First-principles data

Formula	Space group	Functional	Result
rhombohedral RbHoTe2	#166	r²SCAN+rVV10	mean atomic volume 36 Å³ per atom
tetragonal HfPd6Pt	#123	r2SCAN	heat of formation -0.5 eV/atom
tetragonal Fr3MnH5	#140	r²SCAN+rVV10	average volume of francium atoms by Bader partitioning 42.5 Å3; average volume of manganese atoms by Bader partitioning 17.6 Å3; average volume of hydrogen atoms by Bader partitioning 15.0 Å3
tetragonal Sc5P4S	#87	r2SCAN	ε_2^inter(0.5 eV) 2.3; ε_2^inter(0.75 eV) 0.96; ε_2^inter(1 eV) 1.1; ε_2^inter(1.25 eV) 3.7; ε_2^inter(1.5 eV) 7.9; ε_2^inter(2 eV) 9.6
orthorhombic Ba2PuO3N	#71	r2SCAN	mean Bader charge on barium atoms 1.53 e; mean Bader charge on plutonium atoms 2.31 e; mean Bader charge on oxygen atoms -1.33 e; mean Bader charge on nitrogen atoms -1.37 e
tetragonal NiPd9Cu2	#123	r2SCAN	absolute value of the nuclear quadrupole coupling constant of copper 1.00 MHz; highest-frequency Cu NQR line 0.500 MHz
monoclinic Pd5Au2Zn2	#12	r2SCAN	ε′(633 nm) -8.2; imaginary part of the dielectric function at 633 nm 19
Ca2Mn2O2SeS	Cm	r2SCAN	shortest Mn–O distance 1.95 angstrom; shortest Ca–O distance 2.29 angstrom; shortest Mn–S distance 2.46 angstrom; shortest Mn–Se distance 2.56 angstrom
Ag2ZrIn	P4mm	r2SCAN	CIELAB lightness L* 72; CIELAB a* 3; CIE b* -5; chroma (C*_ab) 6
KPbDyBr6	P-31c	r²SCAN+rVV10 shifted to the HSE06 gap	ordinary index n_o at 589 nm (E ⊥ c) 1.96; refractive index for 589 nm light polarised parallel to the c-axis 1.90
orthorhombic CaFeIn4	#51	r2SCAN	mean atomic volume 23 Å³ per atom
orthorhombic Pd3Cu2Au3	#71	r2SCAN	Pd 4d PDOS at E_F (states/eV/Pd atom) 0.26; Cu 3d PDOS at E_F (states/eV/Cu atom) 0.096; Au 5d PDOS at E_F (states/eV/Au atom) 0.086
trigonal BiGaSeO6	#163	r2SCAN	11 component of the elastic stiffness tensor in Voigt notation 299 GPa; 12 component of the elastic stiffness tensor in Voigt notation 132 GPa; 13 component of the elastic stiffness tensor in Voigt notation 99.7 GPa; 33 component of the elastic stiffness tensor in Voigt notation 206 GPa; 44 component of the elastic stiffness tensor in Voigt notation 79.8 GPa; 15 component of the elastic stiffness tensor in Voigt notation 31.6 GPa
rhombohedral BaAu2In	#166	r2SCAN	ε_2^inter(0.5 eV) 57; ε_2^inter(0.75 eV) 31; ε_2^inter(1 eV) 18; ε_2^inter(1.25 eV) 12; ε_2^inter(1.5 eV) 8.7; ε_2^inter(2 eV) 7.2
tetragonal YbRu2Ge2	#139	r2SCAN	ε′(633 nm) 4.0; imaginary part of the dielectric function at 633 nm 16
TiCrRhGa	F-43m	r²SCAN with spin–orbit coupling	local orbital moment on Ti for spin quantisation along the a axis -0.009 Bohr magnetons; local orbital moment on Cr for spin quantisation along the a axis -0.015 Bohr magnetons; local orbital moment on Rh for spin quantisation along the a axis 0.007 Bohr magnetons